Computed values

PET-MAD-S 1.6 (machine-learned potential) run on Hf2CN (P4/mmm) finished: bulk modulus B = 224 GPa
GLLB-SC run on anti-litharge copper(I) iodide, 2D form, 2-layer stack finished: hole effective mass (harmonic mean over directions) = 0.548 m₀
r2SCAN+rVV10 run on Sn2S2SeTe (P3m1), Te-site Sb, 1 in every 4, with -0.75% equibiaxial strain parallel to (0001) in the ordered crystal's frame (remark: doubtful: it includes the strain energy of another functional's geometry) finished: ΔE_sub = 0.26 eV
DFT-r2SCAN run on Sn2SSe (Pmn2_1), (100) facet, 8.2 Å thick layer finished: EA = 4.09 eV
DFT-PBE run on InAlAsSb (Pmm2), neutral Sb vacancy, 32-atom cell finished: mean outward NN displacement Δr around the defect = -0.146 Å, largest host-atom relaxation distance = 0.645 Å
DFT-r2SCAN run on Lu3Sc5Te (P-62m) finished: N(E) within ~0.4 eV of EF = 1.035 states/eV per atom, mixing enthalpy with respect to P-62m Lu8Te and P-62m Sc8Te = 0.722 meV per atom
revPBE+D3(BJ) run on Bi2Se2Te, 2D form finished: EA = 4.75 eV
DFT (LDA) run on Ti3AlN4 (P-43m), neutral Ti antisite on the Al site, 32-atom supercell, elemental reference states (remark: doubtful: it includes the strain energy of another functional's geometry) finished: formation energy E_f = -1.64 eV
DFT-PBEsol run on Co2NiSi6 (P-3m1), (11-20) facet, 5.7 Å thick layer finished: specific surface energy = 1.88 J/m2
DFT-PBE run on K3TaSb2O9 (P-3m1), neutral O vacancy (next to 1 Sb and 1 Ta), 30-atom cell, from the pure elements (remark: doubtful: it includes the strain energy of another functional's geometry) finished: formation energy E_f = 2.63 eV
DFT-PBE run on LiCuS2 (Pnnm), (100) facet, 11.7 Å thick layer finished: computed min. direct gap = 1.005 eV
DFT-r2SCAN run on LaYN2 (P4/mmm) finished: volumetric mass density = 6.343 g cm⁻³, nearest-neighbor distance averaged over all atoms = 2.557 Å, average distance between La and its 6 nearest neighbours = 2.558 Å, average distance between Y and its 6 nearest neighbours = 2.558 Å
DFT-PBE run on Cs2TiPS (P2/m), P-site Se, substituted fraction x = 1/5 (remark: doubtful) finished: cell length a = 3.644 Å, c = 3.743 Å
DFT-r2SCAN run on ZrTi2N3 (I4/mmm), (110) surface, 8.7 Å film finished: N(E) within ~0.2 eV of EF = 0.470 states/eV per atom
DFT (LDA) run on PbSiAsSb (R3m), 2D form, 2-layer stack finished: cleaving energy = 0.13 J/m2
SCAN run on Mg6As2BiSb (Fmm2) finished: effective mass of electrons = 0.10 m₀
MACE-MPA-0 (machine-learned potential) run on TiSnS4 (P2/m), Ti-site Hf, substituted fraction x = 1/4 (remark: doubtful: it includes the strain energy of another functional's geometry) finished: ΔE_sub = -0.94 eV
rVV10 run on tetragonal bismuth oxybromide (P4/nmm), 2D form, 3-layer stack finished: computed min. direct gap = 2.298 eV; vs expt.: bulk BiOBr (P4/nmm): smallest direct gap 3.0 eV (293 K, optical absorption)
DFT (LDA) run on chalcopyrite ZnGeAs2 (I-42d), (110) surface, 7.9 Å film finished: specific surface energy = 0.81 J/m2
r2SCAN+rVV10 run on rutile VO2 (P42/mnm) (remark: doubtful) finished: N(E) within ~0.2 eV of EF = 0.798 states/eV per atom
DFT-PBE run on ScInN2 (P3m1) finished: Hill shear modulus = 48.20 GPa, Hill-averaged Young's modulus = 128.7 GPa, C11 = 212.2 GPa, C12 = 110.3 GPa, C13 = 94.15 GPa, C33 = 163.1 GPa
DFT-PBE run on MnCoPdNi (Pmm2) finished: N(E) within ~0.2 eV of EF = 0.731 states/eV per atom, Fermi velocity averaged over the Fermi surface = 3.063 10⁵ m/s, spin polarization near the Fermi level = -48.78 %, largest local spin magnetic moment μ_spin = 3.508 μ_B
r2SCAN+rVV10 run on InGaS2 (R3m), sheet, 3 layers (remark: doubtful) finished: EA = 4.13 eV
DFT (LDA) run on B1 rubidium bromide, (110) facet, 12.1 Å thick layer finished: IP = 5.28 eV